According to DFT-LDA, Cd substituting for Mg (8-fold site) in Mg5Au3 [P63/mcm] (1 in 20) (remark: doubtful: it includes the strain energy of another functional's geometry) has a substitution energy of 0.43 eV.